Computed values

MnNiAl₂(1 1 0) surface (P4/mmm, #123), film thickness 7.8 Å / PET-OMat-S (machine-learned potential) / surface energy 1.72 J/m²